[HISS] HfO2 (Pca2_1), nitrogen substituting for oxygen (N(O)), on the O site with 3 Hf neighbours at a mean 2.10 Å, net spin 1 μB at charge +2 and 0 μB at charge +1, in a metastable form at charge +2 (remark: such values missed their lab check): emission width at 0 K (electron capture at charge +2) = 0.58 eV
[DD-r2SCAN] rutile TiO2, technetium substituting for titanium (Tc(Ti)), net spin 0 μB at charge +3 and 1 μB at charge +2 (remark: depends on the cell's size; such values missed their lab check): emission width at 0 K (electron capture at charge +3) = 0.57 eV
[HSE] ZrSiO4 (I4_1/amd), nitrogen substituting for oxygen (N(O)), net spin 1 μB at charge +2 and 0 μB at charge +1, in a metastable form at charge +2 (remark: one charge is never the lowest (negative U); the same atoms are lower as another defect; such values missed their lab check): emission width at 0 K (electron capture at charge +2) = 0.67 eV
[DD-r2SCAN] m-ZrO2, selenium substituting for oxygen (Se(O)), on the O site with 3 Zr neighbours at a mean 2.09 Å, net spin 0 μB at charge +2 and 1 μB at charge +1, in a metastable form at charge +2 (remark: it has rearranged away from the named sites; one charge is never the lowest (negative U); the host also self-traps holes; such values missed their lab check): emission width at 0 K (hole capture at charge +1) = 0.52 eV
[DD-r2SCAN] bixbyite In2O3 (Ia-3), ruthenium substituting for indium (Ru(In)), on the In site with 6 O neighbours at a mean 2.18 Å, net spin 3 μB at charge +2 and 2 μB at charge +1 (remark: the host also self-traps holes; such values missed their lab check): emission width at 0 K (hole capture at charge +1) = 0.46 eV
[HISS] zincblende Si0.5Ge0.5, interstitial hydrogen neighboring gallium substituting for silicon (H(i)–Ga(Si)), an ordered alloy, net spin 1 μB at charge -1 and 0 μB at charge -2, in a metastable form at charge -1 (remark: one charge is never the lowest (negative U); the pair isn't bound at some charges; such values missed their lab check): emission width at 0 K (electron capture at charge -1) = 0.18 eV, emission width at 0 K (hole capture at charge -2) = 0.09 eV
[HISS] CuAu-I ordered InGaAs2 (P-4m2), Ta on Ga's site, net spin 0 μB at charge +2 and 1 μB at charge +1 (remark: such values missed their lab check): emission width at 0 K (electron capture at charge +2) = 0.14 eV
[DD-r2SCAN] tungstenite (WS2) (P6_3/mmc), interstitial hydrogen (H(i)), net spin 1 μB at charge 0 and 0 μB at charge -1 (remark: such values missed their lab check): emission width at 0 K (electron capture at charge 0) = 0.12 eV, emission width at 0 K (hole capture at charge -1) = 0.11 eV
[HISS] ordered Hf0.5Zr0.5O2 (Pc), rhodium substituting for hafnium (Rh(Hf)), net spin 2 μB at charge +1 and 1 μB at charge 0 (remark: such values missed their lab check): emission width at 0 K (electron capture at charge +1) = 0.51 eV
[r²SCAN] 2H-AlN, arsenic substituting for aluminum (As(Al)), net spin 1 μB at charge -1 and 0 μB at charge -2 (remark: one charge is never the lowest (negative U); such values missed their lab check): emission width at 0 K (hole capture at charge -2) = 0.51 eV
[DD-r2SCAN] beta-Si3N4, silicon on the nitrogen site neighboring aluminum substituting for silicon (Si(N)–Al(Si)), on the N site with 3 Si neighbours at a mean 1.73 Å, net spin 1 μB at charge +3 and 0 μB at charge +2, in a metastable form at charge +2 (remark: one charge is never the lowest (negative U); such values missed their lab check): emission width at 0 K (electron capture at charge +3) = 0.68 eV
[DD-r2SCAN] alpha-Al2O3, arsenic substituting for aluminum (As(Al)), net spin 0 μB at charge 0 and 1 μB at charge -1 (remark: such values missed their lab check): emission width at 0 K (hole capture at charge -1) = 0.61 eV
[HSE] 4H-SiC, interstitial hydrogen neighboring vanadium substituting for silicon, on the quasi-cubic site of Si, net spin 1 μB at charge -1 and 2 μB at charge -2 (remark: such values missed their lab check): emission width at 0 K (hole capture at charge -2) = 0.42 eV
[r²SCAN] Si-I, silicon self-interstitial neighboring substitutional boron (Si(i)–B(Si)), net spin 1 μB at charge 0 and 0 μB at charge -1 (remark: one charge is never the lowest (negative U); such values missed their lab check): emission width at 0 K (hole capture at charge -1) = 0.15 eV
[HSE] hexagonal La2O3 (P-3m1), Ni on La's site, net spin 2 μB at charge -1 and 1 μB at charge -2, in a metastable form at charge -1 (remark: it has rearranged away from the named sites; the host also self-traps holes; such values missed their lab check): emission width at 0 K (hole capture at charge -2) = 0.48 eV
[DD-r2SCAN] C-type Y2O3, tin substituting for yttrium (Sn(Y)), on the Y site with 6 O neighbours at a mean 2.28 Å, net spin 0 μB at charge -1 and 1 μB at charge -2 (remark: one charge is never the lowest (negative U); the host also self-traps holes; such values missed their lab check): emission width at 0 K (hole capture at charge -2) = 0.45 eV
[r²SCAN] cubic InP (F-43m), ruthenium substituting for indium (Ru(In)), net spin 1 μB at charge 0 and 2 μB at charge -1 (remark: one charge would lose its carrier to a band; such values missed their lab check): emission width at 0 K (hole capture at charge -1) = 0.13 eV
[DD-r2SCAN] rutile SnO2 (P4_2/mnm), zinc substituting for tin (Zn(Sn)), net spin 1 μB at charge -1 and 0 μB at charge -2 (remark: such values missed their lab check): emission width at 0 K (electron capture at charge -1) = 0.54 eV
[r²SCAN] ZB GaAs, arsenic self-interstitial (As(i)), net spin 0 μB at charge +1 and 1 μB at charge 0, in a metastable form at charge +1 (remark: such values missed their lab check): emission width at 0 K (electron capture at charge +1) = 0.12 eV
[r²SCAN] diamond (C), substitutional rhenium (Re(C)), net spin 2 μB at charge +1 and 1 μB at charge 0 (remark: such values missed their lab check): emission width at 0 K (electron capture at charge +1) = 0.14 eV, emission width at 0 K (hole capture at charge 0) = 0.14 eV
[DD-r2SCAN] InGaZnO4 (P2/m), vacant zinc site neighboring gallium on the zinc site (Va(Zn)–Ga(Zn)), with its cations ordered, net spin 1 μB at charge +2 and 0 μB at charge +1 (remark: one charge is never the lowest (negative U); such values missed their lab check): emission width at 0 K (electron capture at charge +2) = 0.59 eV
[HSE] α-quartz SiO2, zirconium substituting for silicon neighboring sulfur substituting for oxygen (Zr(Si)–S(O)), net spin 1 μB at charge +3 and 0 μB at charge +2, in a metastable form at charge +3 (remark: it has rearranged away from the named sites; an unsure charge correction; such values missed their lab check): emission width at 0 K (electron capture at charge +3) = 0.66 eV
[HISS] rutile GeO2 (P4_2/mnm), nickel substituting for germanium (Ni(Ge)), net spin 1 μB at charge -1 and 2 μB at charge -2 (remark: such values missed their lab check): emission width at 0 K (electron capture at charge -1) = 0.73 eV, emission width at 0 K (hole capture at charge -2) = 0.67 eV
[HISS] cubic BAs (F-43m), manganese substituting for boron (Mn(B)), net spin 4 μB at charge 0 and 5 μB at charge -1 (remark: such values missed their lab check): emission width at 0 K (electron capture at charge 0) = 0.12 eV, emission width at 0 K (hole capture at charge -1) = 0.12 eV